DFT results

According to DFT-HSE06, a Ge vacancy near the interface of GeO2 on Ge(001) (0.9 Å into the Ge from interface 1, at a site bonded to 2 Ge + 2 O) (remark: one site in one model; shallow levels aren't counted; the defect moves or rebonds away from this site; includes a wider rearrangement of the stack) has a stable charge q for EV ≤ EF ≤ EC of Ge of 0.00 e.